DFT results

Ga vacancy with added 3 H near the interface of amorphous SiO2 on amorphous InGaZnO4 (model 2), 2.4 Å into the amorphous InGaZnO4 from interface 1 by HISS (remark: one site in one model; a metastable level in HSE06; the glass itself may hold the carrier; includes a wider rearrangement of the stack; the same calculation in HSE06 missed its lab check) → ε(+2/+1) − E_VBM, a-InGaZnO₄ 2.58 eV, ε(+1/0) − E_VBM, a-InGaZnO₄ 0.25 eV